DFT results

Formula; Case; Theory; Remark; Result
amorphous Al3O3N network; reaction Al-N + NH3 → Al-NH2 + H-N of one molecule with one Al-N bond, at a representative 1.91 Å Al–N bond, with the attacked Al coordinated by 1 O and 3 N, and the leaving N by 4 Al at 87°, 113° and 114° to that bond; r2SCAN on r2SCAN+rVV10 geometries; "the same calculation in r2SCAN+rVV10 missed its lab check on reaction energies; a learned potential made the glass; other bonds change too; the search is unsure in glasses with a metal; the attacked bond doesn't fully break"; energy of reaction from the separated gas molecule and glass, negative when energetically favored 2.19 eV
reaction Zr(CH3)* + H* → Zr* + CH4* on Si-terminated ZrSi2(021) (axes c < a < b); -; r2SCAN+rVV10//rev-vdW-DF2; this method puts whole depositions too far uphill; surface reaction energy ΔE, each adsorbate in its own cell 0.45 eV
the reaction CH3N(CH)CHC(CH2)O* → CH3NCHC(CH2)O* + CH* on Ni/Si-terminated NiSi(010) (axes b < a < c); -; RPBE//rev-vdW-DF2; not checked against measurements; surface reaction energy ΔE, each adsorbate in its own cell -0.53 eV
the reaction SiClI* → SiCl* + I* on Sc/Si-terminated ScSi(010) (axes c < a < b); -; optB88-vdW//rev-vdW-DF2; "not checked against measurements; a bond is so stretched that an adsorbate may be little more than its pieces"; surface reaction energy ΔE, each adsorbate in its own cell -1.56 eV